First-principles data

- hexagonal Nb2TaTi3C6 (No. 187): r²SCAN (remark: doubtful: it includes the strain energy of another functional's geometry) formation energy -0.15 eV per atom
- cubic PbAg2 (No. 225): r²SCAN+D3(BJ) (remark: doubtful: it includes the strain energy of another functional's geometry) formation energy 0.31 eV per atom
- hexagonal Ni4GeSi (No. 187): GGA-PBEsol formation energy -0.44 eV per atom
- delta2-MoN: SevenNet-0 (machine-learned potential) formation energy -0.47 eV per atom [expt.: MoN (phase not stated): formation enthalpy = -70 kJ/mol]
- monoclinic Al3P2As (No. 8): r²SCAN+D3(BJ) (remark: doubtful: it includes the strain energy of another functional's geometry) formation energy -0.68 eV per atom
- V3Pb (P63/mmc): r²SCAN formation energy 0.16 eV per atom
- trigonal Ta2W2SSe7 (No. 156): r²SCAN (remark: doubtful: it includes the strain energy of another functional's geometry) formation energy -0.78 eV per atom
- hexagonal InN: rVV10 formation energy 0.02 eV per atom [expt.: formation enthalpy = -0.104 eV/atom (298 K)]